{"formula": "SrCaRu2O6", "sg": "I-42m", "xc": "DFT-PBEsol", "V/N [Å³ per atom]": 11.6}
{"formula": "PtSSe", "case": "sheet, -3% biaxial strain in its plane", "xc": "MACE-MPA-0 (machine-learned potential)", "strain energy per atom [meV atom⁻¹]": 19.68, "average in-plane stress (tensile positive) [N/m]": -2.925}